DFT results

monoclinic Zn<sub>2</sub>Ag<sub>2</sub>La<sub>3</sub>Sr [Cm, no. 8]
functional: PET-MAD-S 1.6 (machine-learned potential)
θ<sub>D</sub> from the mean sound velocity: 154.9 K

orthorhombic NiRhMg<sub>2</sub>Sb<sub>2</sub> [Ibam, no. 72]
functional: PBEsol
θ<sub>D</sub> from the mean sound velocity: 269.7 K

orthorhombic AlY<sub>3</sub>N [Cmcm, no. 63]
functional: PBEsol
θ<sub>D</sub> from the mean sound velocity: 386.5 K

Mg4Se3S [R3m]
functional: HSE06
θ<sub>D</sub> from the mean sound velocity: 209.6 K